{"formula": "TiN", "sg": "Fm-3m", "case": "dissolved Sn, rich limits set by the pure elements or spontaneous vacancies, ignoring other compounds", "xc": "RPBE on r²SCAN geometries", "remark": "not checked against measurements", "activation energy for interstitial diffusion at equilibrium under Ti-rich conditions, referenced to the most stable site [eV]": 10.28, "activation energy for interstitial diffusion at equilibrium under N-rich conditions, referenced to the most stable site [eV]": 12.05}
{"formula": "monoclinic ZrO2", "sg": "P21/c", "case": "Al on Zr's site next to Hf on Zr's site, charge 0, spin 1/2, about C1 symmetry, nucleus: Zr with 7 O at 2.03 to 2.33 Å, 2.33 Å from the atom with the most spin", "xc": "DD-PBE0 on HSE06 geometries", "remark": "a lower, rearranged state exists; the isotropic part is numerically unsure by about 3 MHz; the isotropic part lacks core polarization", "isotropic component of the ⁹¹Zr hyperfine tensor [MHz]": 8.58}
{"formula": "C on O's site near the interface of amorphous HfO2 on amorphous InGa3Zn2O8", "case": "6.8 Å into the amorphous InGa3Zn2O8 from interface 2", "xc": "HISS", "remark": "one site in one model; a metastable level in HSE06; the glass itself may hold the carrier; includes a wider rearrangement of the stack; the same calculation in HSE06 missed its lab check", "+1/0 CTL referenced to the VBM of amorphous InGa3Zn2O8 [eV]": 3.06, "-1/-2 CTL referenced to the VBM of amorphous InGa3Zn2O8 [eV]": 3.26}
{"formula": "Al2Cu", "sg": "I4/mcm, tetragonal", "case": "Ir diffusion by exchange with a vacancy, starting from Ir_Al + V_Al, lowest-energy pair with Ir moved to the Cu site", "xc": "r2SCAN", "Bader charge of Ir in the lowest-energy configuration [e]": -3.57, "m_Ir, lowest-energy state [μB]": 0, "relaxation volume in the lowest-energy state [Å³]": -3.4, "d_min(Ir-Cu) in the lowest-energy configuration [Å]": 2.46, "d_min(Ir-Al) in the lowest-energy configuration [Å]": 2.49}
{"formula": "rhombohedral Sb2Te3", "sg": "R-3m", "case": "Er on Sb's site", "xc": "r²SCAN+rVV10 with HSE06 band edges", "remark": "this method missed its lab check", "only stable charge state [e]": 0.00}
{"formula": "amorphous indium gallium zinc oxide with an atomic ratio of In:Ga:Zn = 1:2:1", "case": "Ga atom (bonded to 4 O; 3.19 Å from the defect) at an O vacancy holding one H (charge +1; as H on metal; the missing O was bonded to 1 In, 1 Ga and 1 Zn; nearest metals Ga at 1.8 Å, Zn at 2.3 Å, In at 2.6 Å, Ga at 3.2 Å and Zn at 3.3 Å)", "xc": "r2SCAN", "remark": "not checked against measurements; a learned potential made the glass; without the cell's charged background, about 0.2 eV higher per unit of positive charge; with the core hole its sign may differ", "Ga 1s BE shift (initial state only) vs. mean Ga BE of the defect-free film [eV]": 0.49, "initial-state contribution to the Ga 1s binding energy shift, referenced to the same atom with no defect present [eV]": 0.07}
{"formula": "HfN", "sg": "Fm-3m, cubic", "case": "unsupported (110) film with a thickness of 0.48 nm, made, number of atomic layers N = 3", "xc": "RPBE on rescaled r²SCAN geometries", "density of states at the Fermi level [states/(eV atom)]": 0.520}
{"formula": "gaseous PtF", "case": "name: platinum monofluoride", "xc": "binary-encounter-Bethe (BEB) theory on G0W0 levels//ωB97X-D3(BJ)", "remark": "not checked against measurements", "total electron-impact ionization cross section at 70 eV [Å²]": 8.58, "total electron-impact ionization cross section at 100 eV [Å²]": 8.55, "total electron-impact ionization cross section at 200 eV [Å²]": 7.16, "total electron-impact ionization cross section at 500 eV [Å²]": 4.43, "total electron-impact ionization cross section at 1000 eV [Å²]": 2.75}
{"formula": "gas-phase silylation reaction RhCl3 + SiHCl3 → Rh(SiCl3)Cl2 + HCl", "xc": "ωB97X-D3(BJ)", "remark": "a ground state's spin is unsure", "S(TS) − S(separated reactants) at 298 K and 1 bar on the singlet spin surface [J/(mol K)]": -172.3, "zero-point energy of the singlet transition state relative to the separated reactants [kJ mol⁻¹]": -4.0}
{"formula": "β-Si3N4(0001) with 6.0 NH2 and 6.0 NH per nm²", "case": "one impact of a neutral 25 eV Ar atom, incident along the normal, aimed at a point 0.1 Å from the highest Si atom, on a line that passes 0.52 Å from H 0.9 Å above the top and 0.98 Å from N at the top, slab at 0 K", "xc": "r²SCAN+rVV10 on r²SCAN geometries", "remark": "not checked against measurements; one trajectory, not a mean", "E(relaxed slab) + E(departed species at rest) − E(initial slab) − E(free projectile) [eV]": 1.56}
{"formula": "monoclinic Ga2O3", "case": "O-site Se, charge +1, spin 1/2, on the O site with 3 Ga at a mean 1.91 Å, about C1 symmetry, nucleus: Ga with 5 O at 1.91 to 2.07 Å and 1 Se at 2.51 Å, 2.51 Å from the atom with the most spin", "xc": "DD-PBE0 on HSE06 geometries", "remark": "this charge is never the stable one; the isotropic part lacks core polarization", "⁶⁹Ga isotropic hyperfine coupling [MHz]": 31.9, "⁶⁹Ga anisotropic hyperfine parameter b (A∥ = a + 2b) [MHz]": 11.8}
{"formula": "otherwise bare GaSb(110)", "case": "reaction AsH3(g) + CH3* → AsH2* + CH4(g) (exchange with a surface group; the molecule's H atom bonds to the surface group's C atom, and the rest of the molecule stays on the surface) at a surface Ga atom, H* on an Sb next to the site, 1.58 nm² cell", "xc": "r²SCAN+rVV10", "remark": "not checked against measurements", "activation barrier relative to the adsorbed state [eV]": 1.08, "ΔE‡ measured from the infinitely separated reactants [eV]": 0.39, "reverse activation energy from the adsorbed products [eV]": 1.55}
{"formula": "Ti at the Σ5 (310)[001] symmetric tilt grain boundary in bcc W", "case": "substituting for W, 3.15 solute atoms per nm²", "xc": "r²SCAN + Landauer transport", "remark": "this method missed its lab check on pure metals' clean boundaries; the solute hardly binds there; the solute's site lies off the boundary plane; may not be converged", "solute-induced increase in specific grain boundary resistance [fΩ m²]": 0.14, "area-normalized resistance [fΩ m²]": 1.27, "average electron reflection coefficient [%]": 52.5, "ballistic Landauer conductance per unit area [×10¹⁵ S/m²]": 0.4132}
{"formula": "reaction Rh(EtCp)(cod)* → Rh(cod)* + (EtCp)* on Rh(111) precovered with 5.7 NH per nm²", "case": "1.57 nm² cell, cod: 1,5-cyclooctadiene", "xc": "harmonic transition-state theory on rev-vdW-DF2", "remark": "this method missed its lab check on clean surfaces' barriers; any barrier to entering the layer is left out; the saddle is mainly another motion than the bond's breaking; may be too fast, as any rise to the separated fragments isn't counted", "log10 of the reactive sticking coefficient at 300 °C, neglecting site blocking by the layer": -6.6}
{"formula": "rutile SnO2", "sg": "P4_2/mnm, tetragonal", "case": "O-site P, q = +3, P relaxed into a vacancy–P_i-like complex, phonon–electron scattering omitted, n_def = 1 × 10^20 cm^-3, directional avg.", "xc": "r²SCAN + T-matrix and Boltzmann transport", "remark": "this method missed its lab check on dopants that give free carriers; the defect's scattering is probably a little low", "lattice thermal conductivity κL at 300 K including only the force-constant perturbation of the defect [W/mK]": 20.7}
{"formula": "amorphous Ga-Zn-O with Ga:Zn = 1:5", "case": "O atom (neighbours Ga at 1.98 Å (which has 4 O), Zn at 1.99 Å (4 O), Zn at 2.01 Å (4 O), Zn at 2.01 Å (4 O); 2.51 Å from the defect) at interstitial H (charge -1; as H on metal; nearest metals Zn at 1.7 Å, Ga at 1.8 Å, Zn at 2.2 Å, Zn at 3.0 Å and Zn at 3.1 Å)", "xc": "r2SCAN", "remark": "not checked against measurements; a learned potential made the glass; usually not the lowest form at this charge; without the cell's charged background, about 0.2 eV higher per unit of positive charge; with the core hole its sign may differ", "O 1s BE shift (initial state only) vs. mean O BE of the defect-free film [eV]": 0.19, "initial-state contribution to the O 1s binding energy shift, referenced to the same atom with no defect present [eV]": -0.38}